Simulation summary

Task: estimate the PET-OMat-S (machine-learned potential) result for the (11-20) surface of MgZnO2 in P3m1 (4.9 Å film).
Answer: surface energy σ 1.16 J/m²

Task: estimate the revPBE result for the (11-20) face of WC-type VN (9.5 Å thick) (remark: doubtful: it includes the strain energy of another functional's geometry).
Answer: surface energy σ 3.08 J/m²

Task: estimate the PBE result for the (110) face of zinc blende InSb in F-43m (11.7 Å thick).
Answer: surface energy σ 0.36 J/m²

Task: estimate the r2SCAN result for the (001) face of Ge1 Si5 Ta3 in C2 (19.9 Å thick) (remark: doubtful: it includes the strain energy of another functional's geometry).
Answer: surface energy σ 2.51 J/m²

Q: What does LDA give for the (001) face of rock salt HfC in Fm-3m (16.3 Å thick) (remark: doubtful: it includes the strain energy of another functional's geometry)?
A: The surface energy σ is 2.22 J/m².
Experiment gives HfC (phase not stated) a mean surface energy of 1.825 J/m² (1773 K, multiphase equilibrium).

Q: What does PBE give for the (010) face of Bi1 Zn1 in Pbca (4.1 Å thick)?
A: The surface energy σ is 0.19 J/m².

Q: What does r2SCAN give for the (11-20) face of P1 Sc1 in P6_3/mmc (9.2 Å thick) (remark: doubtful: it includes the strain energy of another functional's geometry)?
A: The surface energy σ is 1.58 J/m².

Task: estimate the PBE result for the (010) surface of PtGe2 in Pnnm (15.5 Å film).
Answer: surface energy σ 1.08 J/m²

Q: What does PBE give for the (100) face of F4 Pd1 in I4_1md (9.9 Å thick) (remark: doubtful: it includes the strain energy of another functional's geometry)?
A: The surface energy σ is 0.61 J/m².

Q: What does PBEsol give for the (001) face of Co1 S1 Sb1 in P2_13 (8.6 Å thick)?
A: The surface energy σ is 1.06 J/m².

Task: estimate the SCAN result for the (11-20) face of Cd2 Hg1 S2 Te1 in P3m1 (8.6 Å thick) (remark: doubtful: it includes the strain energy of another functional's geometry).
Answer: surface energy σ 0.23 J/m²

Q: What does PET-OMat-S+D3(BJ) (machine-learned potential) give for the (11-20) surface of wurtzite AlAs in P63mc (10.0 Å film)?
A: The surface energy σ is 0.89 J/m².

Task: estimate the PBE result for the (010) surface of FeB4 in Pnnm (5.3 Å film) (remark: doubtful: it includes the strain energy of another functional's geometry).
Answer: surface energy σ 3.66 J/m²

Q: What does PBE give for the (11-20) face of Be1 Mg1 O2 in P3m1 (4.5 Å thick) (remark: doubtful: it includes the strain energy of another functional's geometry)?
A: The surface energy σ is 0.80 J/m².

Q: What does PBE give for the (11-20) surface of ZrTiVN3 in P3m1 (4.6 Å film) (remark: doubtful: it includes the strain energy of another functional's geometry)?
A: The surface energy σ is 2.50 J/m².

Task: estimate the MACE-MPA-0 (machine-learned potential) result for the (110) surface of CsCl-type RuSi in Pm-3m (12.5 Å film).
Answer: surface energy σ 1.68 J/m²

Task: estimate the r2SCAN result for the (001) face of Mo6 W1 in C2/m (15.7 Å thick) (remark: doubtful: it includes the strain energy of another functional's geometry).
Answer: surface energy σ 3.29 J/m²

Q: What does r2SCAN give for the (001) face of NaCl-type LaAs (12.4 Å thick)?
A: The surface energy σ is 0.63 J/m².

Q: What does PBE give for the (0001) face of Cu3 In1 O2 in R-3m (6.5 Å thick)?
A: The surface energy σ is 0.07 J/m².

Q: What does EAM (force field) give for the (10-10) face of dhcp Ag (4.9 Å thick)?
A: The surface energy σ is 0.65 J/m².
Experiment gives Ag (Fm-3m) a mean surface energy of 1.13 J/m².

Task: estimate the TPSS result for the (110) face of thortveitite-type In2Ge2O7 in C2/m (16.0 Å thick) (remark: doubtful: it includes the strain energy of another functional's geometry).
Answer: surface energy σ 0.85 J/m²

Q: What does LDA give for the (11-20) face of Cd2 F1 N1 in R-3m (3.5 Å thick)?
A: The surface energy σ is 1.26 J/m².

Task: estimate the PBE result for the (100) face of Al1 In1 P2 in Pmn2_1 (6.0 Å thick) (remark: doubtful: it includes the strain energy of another functional's geometry).
Answer: surface energy σ 0.71 J/m²

Q: What does PBEsol give for the (010) face of N3 Sc2 Y1 in Immm (4.7 Å thick) (remark: doubtful: it includes the strain energy of another functional's geometry)?
A: The surface energy σ is 1.17 J/m².

Task: estimate the EAM (force field) result for the (100) surface of CoPtNi in P4/nmm (6.6 Å film).
Answer: surface energy σ 2.56 J/m²

Q: What does r2SCAN give for the (11-20) face of Ca2 N1 in R-3m (3.6 Å thick) (remark: doubtful: it includes the strain energy of another functional's geometry)?
A: The surface energy σ is 0.71 J/m².

Task: estimate the PBE result for the (100) face of Cu2 O3 Sr1 in Pmmn (9.9 Å thick).
Answer: surface energy σ 0.77 J/m²

Task: estimate the PBE result for the (11-20) surface of YAlO3 in R-3c (10.5 Å film) (remark: doubtful: it includes the strain energy of another functional's geometry).
Answer: surface energy σ 1.26 J/m²

Q: What does SevenNet-0 (machine-learned potential) give for the (100) face of N3 Nb1 Ti2 in C2/m (6.5 Å thick)?
A: The surface energy σ is 0.92 J/m².

Q: What does PBE give for the (10-10) face of wurtzite ZnSe in P6_3mc (14.0 Å thick)?
A: The surface energy σ is 0.28 J/m².
When ZnSe (F-43m) is measured, the surface energy is 0.6 J/m² ((110) face, fracture energy, fracture experiments).

Q: What does PBEsol give for the (101) surface of CuO in P42/mmc (10.1 Å film)?
A: The surface energy σ is 0.73 J/m².

Task: estimate the LDA result for the (100) surface of collapsed tetragonal CaFe2As2 in I4/mmm (5.9 Å film) (remark: doubtful).
Answer: surface energy σ 1.90 J/m²